First-principles data

Compound	Symmetry	System	Functional	Volume [Å3/atom]
tetragonal Ga₂Ir₃Nb	P4/mmm	pressurized to 5 GPa	SevenNet-l3i5 (machine-learned potential)	15